{"compound": "Cu2HgSnTe4", "space_group": "I-42m", "system": "Co on Sn's site, in the growth that favours it most", "method": "r2SCAN+rVV10 with HSE06 band edges", "formation energy ΔEf with the Fermi level at the center of the bandgap [eV]": 1.03}
{"compound": "sillimanite (Al2SiO5)", "space_group": "Pnma", "system": "Ti on Al's site, site 4c at 0.15 0.25 0.36, in the growth that favours it most", "method": "r2SCAN with HSE06 band edges", "formation energy ΔEf with the Fermi level at the center of the bandgap [eV]": 0.42}
{"compound": "CaLu2O4", "space_group": "Pnma", "system": "Lu on Ca's site, in the growth that favours it most", "method": "r2SCAN with HSE06 band edges", "formation energy ΔEf with the Fermi level at the center of the bandgap [eV]": -1.12}
{"compound": "RbBS3", "space_group": "P2_1/c", "system": "Rb vacancy, in the growth limit that most favours this defect", "method": "r2SCAN with HSE06 band edges", "remark": "further charges may be stable", "formation energy ΔEf with the Fermi level at the center of the bandgap [eV]": -0.15}